formula	space group	system	theory	remark	total spin-up minus spin-down population of the In atoms [electrons]	total spin-up minus spin-down population of the O atoms [electrons]	total spin-up minus spin-down population of the Sn atoms [electrons]	total spin-up minus spin-down population of the Zn atoms [electrons]
bixbyite In$_2$O$_3$	Ia$\bar{3}$	Sn$_{In}$-Zn$_{In}$ pair, q = +1, S = 1/2, 6-fold and 6-fold coordinated In sites with mean O–In distances of 2.19 and 2.19 Å, approximate C1 symmetry	PBEsol on HSE06 geometries	a lower, rearranged state exists	-0.02	1.00	0.00	0.02